First-principles data

compound & system & functional & remark & quadrupole coupling eQVzz/h of ¹¹⁵In [MHz] \\
\hline
c-In₂O₃ & point defect Ag_{In}, charge -1, spin 1/2, on the In site with 6 O at a mean 2.19 Å, about C2 symmetry, nucleus: In with 6 O at 2.14 to 2.24 Å, 3.77 Å from the atom with the most spin, mean of 2 alike & PBEsol on HSE06 geometries & the sign means little, as η is near 1 & 83.6 \\